With LDA (VWN), we obtain for ScNbMnFe in P42/mmc (+4.5% biaxial strain in the (001) plane, other dimensions held) a magnetic moment of 0.13 μB/atom. With WC, we obtain for cubic Laves phase PuPt₂ a magnetic moment of 1.73 μB/atom. With LDA, we obtain for VZr₂Pt₂S₁₀ in P-3m1, #164 a magnetic moment of 0.07 μB/atom. Calculations on Ni₂Pd₅ in C2/m, #12 with optPBE-vdW yield a magnetic moment of 0.47 μB/atom. With PBEsol+SOC, we obtain for Ce₃Te₄ in I-43d, #220 a magnetic moment of 0.52 μB/atom. Calculations on FeCoPd₆ in P4/mmm, #123 (at 2.5 GPa) with LDA yield a magnetic moment of 0.86 μB/atom. With r²SCAN, we obtain for ordered PuSe₀.₂₅S₀.₇₅ in Pm-3m, #221 ((001) biaxial strain, ε_∥ = +2.4%, ε_⊥ = 0) a magnetic moment of 2.89 μB/atom. Calculations on BaSr2Co3O6 in C2 with HSE06 yield a magnetic moment of 0.75 μB/atom. With GGA-PBEsol, we obtain for MnFeAu4Pd3 in P-1 (P-1 order with 67% unlike pairs) a magnetic moment of 0.85 μB/atom. Calculations on MnAu₈Cu₂ in C2/m, #12 with HSE06 yield a magnetic moment of 0.40 μB/atom. With GGA-PBEsol, we obtain for Co₈Fe₄AlSi₃ in Pm-3m, #221 a magnetic moment of 1.30 μB/atom. With WC, we obtain for Mn₂PtNiN in P4/mmm, #123 (at 10 GPa) a magnetic moment of 1.41 μB/atom.